Computed values

## TiN(111), with a full layer of NH in the places of the next N, reaction N-H* + Sn(NMe2)4 → N-Sn(NMe2)3* + HNMe2 (first ligand exchange), surface cell area 0.93 nm²
r2SCAN+rVV10 results
remark: this method missed its lab check on barriers; a lower path may exist; a structure isn't fully relaxed; the saddle covers only part of the step
activation barrier relative to the adsorbed state: 0.87 eV
relative energy of the transition state (zero = separated reactants): -0.01 eV
reverse activation barrier measured from the adsorbed final state: 1.50 eV
overall energy barrier including desorption (largest rise from any state to a later one): 0.87 eV

## amorphous multicomponent oxide with In, Ga and Zn cations in a mole ratio of 2:3:1, O atom (bonded to 1 In and 3 Ga at 1.88 to 2.30 Å), melt-quench model no. 3, without defects
r2SCAN with semicore states results
remark: such values missed their lab check; a learned potential made the glass
¹⁷O QCC (C_Q): 3.00 MHz

## zinc-blende ZnS (F4̄3m), magnesium in an interstitial position, Δμi = 0 for all elements, relative to the elemental phases
HSE06 hybrid DFT results
remark: a lower state may be missing; not checked against measurements
formation energy (EF = Eg/2): 0.87 eV
favored charge state for the Fermi level at the gap center: 2 e
ΔEf(q = +2) with the Fermi energy at the VBM: -2.50 eV

## isolated Ag(ads) at step B (triangular microfacet) of Al(111)
transition-state theory on PBEsol with r2SCAN+rVV10's prefactor results
remark: the same calculation in r2SCAN+rVV10 missed its lab check on barriers; the prefactor is assumed, and may be tenfold off; only a scale, as the barrier is under 3 kT
Γex per path for step descent at 25 °C: 2.9e+11 s⁻¹
Γex per path for step descent at 100 °C: 3.9e+11 s⁻¹
Γex per path for step descent at 250 °C: 5.7e+11 s⁻¹
Γex per path for step descent at 400 °C: 7e+11 s⁻¹

## bare (111)-oriented platinum surface, ordered monolayer of the carboxylic acid C9H18O2 (R-COOH → RCOO* + ½ H2, R = octyl)
rev-vdW-DF2 results
remark: this kind of calculation missed its lab check
surface coverage that minimizes the energy per molecule (out of 3.75, 4.28 and 5): 4.28 molecules/nm²

## pristine (1̄11) facet of monoclinic-phase ZrO₂, ordered monolayer of the phosphonic acid C7H9O3P (R-PO(OH)2 → RPO3H* + H*, R = benzyl, H* on a surface anion), grafting density 2.25 molecules/nm², 1 per simulation cell
rev-vdW-DF2 results
remark: this kind of calculation missed its lab check; such changes were mostly too negative; protons moved, so the layer isn't quite the equation's product
coating-induced vacuum level shift without band bending: -0.68 eV

## antiferrodistortive SrTiO₃, copper replacing titanium, total spin moment of 0 μB in the +1 charge state and 1 μB in the 0 charge state
HSE06 hybrid DFT results
remark: a lower electronic state was found; depends on the cell's size; may include a distortion of the host itself; such values missed their lab check
photoluminescence linewidth at 0 K for recombination of a conduction-band electron with the defect in charge state +1: 0.56 eV

## the gas-phase addition WOF4 + HF → W(OH)F5
PW6B95-D3(BJ)//ωB97X-D3(BJ) results
remark: not checked against measurements
heat of reaction ΔH at 298 K: -41.2 kJ mol⁻¹